crystal & space group & system & functional & result \\
\hline
LaPt5As & P4/mmm & - & PBE & magnetic moment per atom 0.00 μB per atom \\
Na2CrO3 & C2/m & double counting: following, kelvin: 600 & PBEsol+DMFT at 600 K & relative spectral weight of the magnetic ions at the poorer edge of that gap 0.0 % \\